## Mg5In4Bi (space group P4/mmm, #123)
r2SCAN results
remark: elastically unstable
volumetric mass density: 5.52 g/cc

## Ba3Sr4In (space group P4/mmm)
r2SCAN results
total magnetic moment per atom: 0.00 Bohr magnetons per atom